First-principles data

Crystal	Space group	Case	Functional	Result
Hf-Rh-In compound HfRh3In2	Cmmm, orthorhombic	-	DFT-r2SCAN	density of states N(E) averaged over approximately E_F ± 0.4 eV 0.452 states/eV per atom
cobalt nickel selenide Co5NiSe8	I-4m2, tetragonal	-	BLYP	density of states N(E) averaged over approximately E_F ± 0.4 eV 0.652 states/eV per atom
palladium silicide Pd5Si	Cmcm, orthorhombic	point defect Sb_Si, 1/6 substitution	DFT-HSE06	density of states N(E) averaged over approximately E_F ± 0.4 eV 0.437 states/eV per atom
Mn-Al compound MnAl6	Cmcm, orthorhombic	point defect As_Mn, 1/4 substitution	optB88-vdW	density of states N(E) averaged over approximately E_F ± 0.4 eV 0.407 states/eV per atom
tantalum titanium oxide TaTi5O12	C2/m, monoclinic	neutral point defect V_O (site 2 of 5), 36-atom supercell	GFN1-xTB (tight binding)	density of states N(E) averaged over approximately E_F ± 0.4 eV 0.982 states/eV per atom
yttrium zirconium phosphide YZrP2	R-3m, rhombohedral	neutral point defect P_i, 28-atom supercell	r2SCAN+D3(BJ)	density of states N(E) averaged over approximately E_F ± 0.4 eV 0.345 states/eV per atom
tin silicide Sn3Si2	Imma, orthorhombic	neutral point defect V_Si (site 2 of 2), 30-atom supercell	DFT-r2SCAN	density of states N(E) averaged over approximately E_F ± 0.4 eV 0.258 states/eV per atom
Ti-Ni compound Ti3Ni4	R-3, rhombohedral	-	SOGGA11	density of states N(E) averaged over approximately E_F ± 0.4 eV 0.988 states/eV per atom
Mg-Rh-Pd-Ga compound MgRhPdGa	F-43m, cubic	neutral point defect V_Mg, 32-atom supercell	HISS	density of states N(E) averaged over approximately E_F ± 0.4 eV 0.202 states/eV per atom
La-Pd compound La3Pd	Cmcm, orthorhombic	-	OFR2	density of states N(E) averaged over approximately E_F ± 0.4 eV 1.371 states/eV per atom
Fe4CoNi7	P-1	neutral Ni vacancy (site 3 of 4), 24-atom cell	DFT-PBEsol	density of states N(E) averaged over approximately E_F ± 0.4 eV 1.047 states/eV per atom; spin polarisation of the electronic states near the Fermi level -55.14 %; M_tot per cell 32.85 μB; maximum atom-resolved spin moment 2.731 μB
scandium silicide Sc5Si3	P6_3/mcm, hexagonal	-	AM05	density of states N(E) averaged over approximately E_F ± 0.4 eV 0.694 states/eV per atom